DFT results

compound	symmetry	theory	remark	result	lab value
La₃Sn	No. 194	r2SCAN	-	formation energy -0.54 eV per atom	-
MnTcO₃	No. 161	HSE06	-	largest atomic moment 4.13 μB; magnetisation 0.00 T; lead of parallel spins over the best other order -146 meV per magnetic atom	-
Cu2FeF6	P21/c	HSE06	-	theoretical least direct gap 2.01 eV; density 4.60 g/cm³	-
Ga₂SiS₅	No. 23	r²SCAN+rVV10	-	net magnetic moment 0.00 μB per atom	-
CuZn₉O₁₀	No. 1	r2SCAN	the magnetic order is undecided	largest atomic moment 0.65 μB; magnetisation 0.05 T; lead of parallel spins over the best other order 0.0 meV per magnetic atom	-
Sc₂GaB₂	No. 47	r2SCAN	-	volume 13.4 Å³ per atom	-
FeAlO₃	No. 12	r²SCAN+U	-	largest atomic moment 3.89 μB; magnetisation 0.00 T; lead of parallel spins over the best other order -183 meV per magnetic atom	FeAlO3 (orthorhombic, Pna21): saturation moment per atom = 0.08 μB (powder, approximate, spontaneous magnetization per Fe)
CuAu₂TiSe₄	No. 11	r²SCAN+rVV10	-	density 7.67 g/cm³; energy above competing phases 56 meV/atom; cohesive energy 3.94 eV/atom; states at Fermi level 0.14 per eV per atom	-